First-principles data

compound; symmetry; case; theory; remark; thermoelectric power (TEP) at 300 K with doping of 1e+18 per cubic centimetre [μV/K]; thermoelectric power (TEP) at 300 K with doping of 1e+19 per cubic centimetre [μV/K]; thermoelectric power (TEP) at 300 K with doping of 1e+20 per cubic centimetre [μV/K]; thermoelectric power (TEP) at 300 K with doping of 1e+21 per cubic centimetre [μV/K]
LiInRh4O8; #216; free carriers (electrons); r²SCAN + SOC; The undoped crystal's own electrons and holes change the coefficient by 10 μV/K or more up to 10¹⁸ per cm³ at 900 K, and the second set's often at heavier doping and lower temperature too. Those values hang on the gap, and on giving electrons and holes the same relaxation time. r2SCAN usually makes a gap too narrow. HSE06 gives these bands a gap of 2.36 eV; -506; -310; -134; -36